Formula	Case	Functional	Born effective charge Z* of Ta (average) [e]	Born effective charge Z* of Hf (average) [e]	Born effective charge Z* of Mg (average) [e]	Born effective charge Z* of O (average) [e]
(Mg, Ta) co-doped monoclinic HfO2 (P21/c) with 6.25% Mg and 12.5% Ta on the cation sites	cell and ions relaxed to zero stress, single Hf26Ta4Mg2O64 SQS cell	r2SCAN+rVV10	6.08	5.15	2.40	-2.55